crystal & symmetry & system & functional & result \\
\hline
Ga2AlSb3 & P3m1 & (11-20) surface, 4.4 Å film & r²SCAN & mean distance to the nearest neighbour 2.610 Å; distance between the film's outermost nuclei 2.763 Å; shortest distance between two atoms 2.603 Å \\
titanium vanadium silicide (TiVSi$_{4}$) & #22 & (110)-oriented surface, t$_{film}$ = 8.1 Å & GGA-PBE & mean distance to the nearest neighbour 2.471 Å; distance between the film's outermost nuclei 7.104 Å; shortest distance between two atoms 2.417 Å \\
InGa2As2Bi & P3m1 & (11-20) surface, 8.6 Å film & GGA-PBE & mean distance to the nearest neighbour 2.591 Å; distance between the film's outermost nuclei 8.028 Å; shortest distance between two atoms 2.481 Å \\
ZnSiSb$_{2}$ & #160 & (11-20)-oriented surface, t$_{film}$ = 10.7 Å & GGA-PBE & mean distance to the nearest neighbour 2.579 Å; distance between the film's outermost nuclei 9.654 Å; shortest distance between two atoms 2.499 Å \\
platinum nickel silicide (PtNiSi) & #156 & (11-20)-oriented surface, t$_{film}$ = 3.9 Å & GGA-PBE & mean distance to the nearest neighbour 2.288 Å; distance between the film's outermost nuclei 2.413 Å; shortest distance between two atoms 2.262 Å \\
AuZn & P63/mmc & (10-10) surface, 10.5 Å film & GGA-PBE & mean distance to the nearest neighbour 2.641 Å; distance between the film's outermost nuclei 8.674 Å; shortest distance between two atoms 2.595 Å \\
2H-tungsten(IV) telluride & - & two-dimensional crystal, number of layers: 2 & rev-vdW-DF2 & mean distance to the nearest neighbour 2.742 Å; height between the outermost atoms 10.72 Å; mean spacing of the layers 7.073 Å \\
W4Cr & R-3m & (0001) surface, 9.0 Å film & GGA-PBE & mean distance to the nearest neighbour 2.565 Å; distance between the film's outermost nuclei 7.712 Å; shortest distance between two atoms 2.478 Å \\
TlYS2 & R-3m & (11-20) surface, 4.0 Å film & r²SCAN & mean distance to the nearest neighbour 2.705 Å; distance between the film's outermost nuclei 2.022 Å; shortest distance between two atoms 2.591 Å \\
Heusler Ni$_{2}$MnSn & #225 & (110)-oriented surface, t$_{film}$ = 8.6 Å & GGA-PBE & mean distance to the nearest neighbour 2.542 Å; distance between the film's outermost nuclei 7.017 Å; shortest distance between two atoms 2.492 Å \\
E-phase TiNiSi & - & (100)-oriented surface, t$_{film}$ = 6.2 Å & GGA-PBE & mean distance to the nearest neighbour 2.358 Å; distance between the film's outermost nuclei 5.762 Å; shortest distance between two atoms 2.233 Å \\
MgGeSi2O6 & R3 & sheet, 2 layers & rev-vdW-DF2 & mean distance to the nearest neighbour 1.824 Å; height between the outermost atoms 9.573 Å; mean spacing of the layers 6.132 Å \\
orthorhombic ZnGeN2 & Pna21 & (100) surface, 10.8 Å film & DFT-LDA & mean distance to the nearest neighbour 1.841 Å; distance between the film's outermost nuclei 9.218 Å; shortest distance between two atoms 1.757 Å \\
NiZnSn$_{8}$ intermetallic & #21 & (100)-oriented surface, t$_{film}$ = 9.7 Å & GGA-PBE & mean distance to the nearest neighbour 2.672 Å; distance between the film's outermost nuclei 8.892 Å; shortest distance between two atoms 2.584 Å \\
ordered Hf$_{0.5}$Ti$_{0.5}$Si & #31 & (100)-oriented surface, t$_{film}$ = 7.4 Å & GGA-PBEsol & mean distance to the nearest neighbour 2.478 Å; distance between the film's outermost nuclei 5.706 Å; shortest distance between two atoms 2.373 Å \\
ordered In$_{0.4}$Ga$_{0.2}$Al$_{0.4}$Sb & #160 & (11-20)-oriented surface, t$_{film}$ = 9.0 Å & GGA-PBE & mean distance to the nearest neighbour 2.736 Å; distance between the film's outermost nuclei 7.818 Å; shortest distance between two atoms 2.673 Å \\
CuIn$_{2}$ intermetallic & #12 & (010)-oriented surface, t$_{film}$ = 3.5 Å & GGA-PBEsol & mean distance to the nearest neighbour 2.569 Å; distance between the film's outermost nuclei 1.659 Å; shortest distance between two atoms 2.569 Å \\
In$_{2}$BAs$_{3}$ & #44 & (100)-oriented surface, t$_{film}$ = 7.8 Å & GGA-PBEsol & mean distance to the nearest neighbour 2.247 Å; distance between the film's outermost nuclei 6.447 Å; shortest distance between two atoms 2.024 Å \\
SnSi5C6 & P31m & (10-10) surface, 14.3 Å film & GGA-PBE & mean distance to the nearest neighbour 1.882 Å; distance between the film's outermost nuclei 13.17 Å; shortest distance between two atoms 1.766 Å \\
Cu$_{3}$Al$_{4}$ intermetallic & #12 & (100)-oriented surface, t$_{film}$ = 4.3 Å & GGA-PBE & mean distance to the nearest neighbour 2.584 Å; distance between the film's outermost nuclei 3.503 Å; shortest distance between two atoms 2.572 Å \\
barium lanthanum arsenide (Ba$_{3}$LaAs$_{2}$) & #71 & (100)-oriented surface, t$_{film}$ = 7.0 Å & GGA-PBEsol & mean distance to the nearest neighbour 3.161 Å; distance between the film's outermost nuclei 6.258 Å; shortest distance between two atoms 3.019 Å \\
ordered Hf$_{0.5}$Zr$_{0.5}$ & #187 & (11-20)-oriented surface, t$_{film}$ = 6.4 Å & GGA-PBE & mean distance to the nearest neighbour 3.019 Å; distance between the film's outermost nuclei 4.527 Å; shortest distance between two atoms 3.018 Å \\
indium gallium phosphide (In$_{2}$GaP$_{3}$) & #156 & (11-20)-oriented surface, t$_{film}$ = 6.1 Å & GGA-PBEsol & mean distance to the nearest neighbour 2.432 Å; distance between the film's outermost nuclei 4.654 Å; shortest distance between two atoms 2.315 Å \\
BiSb3Se2Te4 & Cm & (010) surface, 4.2 Å film & GGA-PBE & mean distance to the nearest neighbour 2.724 Å; distance between the film's outermost nuclei 4.991 Å; shortest distance between two atoms 2.574 Å \\
RhCoAl2 & P4/mmm & (110) surface, 6.2 Å film & GGA-PBE & mean distance to the nearest neighbour 2.487 Å; distance between the film's outermost nuclei 4.252 Å; shortest distance between two atoms 2.414 Å \\
Fe3Co2 & I4/mmm & (001) surface, 14.1 Å film & GGA-PBEsol & mean distance to the nearest neighbour 2.402 Å; distance between the film's outermost nuclei 12.51 Å; shortest distance between two atoms 2.384 Å \\
vanadium molybdenum nitride (VMoN$_{2}$) & #164 & (10-10)-oriented surface, t$_{film}$ = 7.2 Å & GGA-PBEsol & mean distance to the nearest neighbour 2.015 Å; distance between the film's outermost nuclei 6.058 Å; shortest distance between two atoms 1.957 Å \\
Cd$_{2}$AsPSe$_{6}$ & #146 & two-dimensional crystal, 1L & rVV10 & mean distance to the nearest neighbour 2.410 Å; height between the outermost atoms 3.669 Å; lattice constant a 6.667 Å \\
alpha-cristobalite SiO2 & P43212 & (100) surface, 5.0 Å film & GGA-PBEsol & mean distance to the nearest neighbour 1.630 Å; distance between the film's outermost nuclei 2.119 Å; shortest distance between two atoms 1.616 Å \\
titanium cobalt silicide (TiCoSi) & #62 & (001)-oriented surface, t$_{film}$ = 10.2 Å & GGA-PBEsol & mean distance to the nearest neighbour 2.340 Å; distance between the film's outermost nuclei 8.900 Å; shortest distance between two atoms 2.218 Å \\
PtCu intermetallic & #12 & (100)-oriented surface, t$_{film}$ = 6.6 Å & r²SCAN & mean distance to the nearest neighbour 2.549 Å; distance between the film's outermost nuclei 5.148 Å; shortest distance between two atoms 2.509 Å \\
SnGeSeTe & P21/m & sheet, 1 layer & rev-vdW-DF2 & mean distance to the nearest neighbour 2.720 Å; height between the outermost atoms 2.778 Å; lattice constant a 4.202 Å; lattice constant b 4.660 Å \\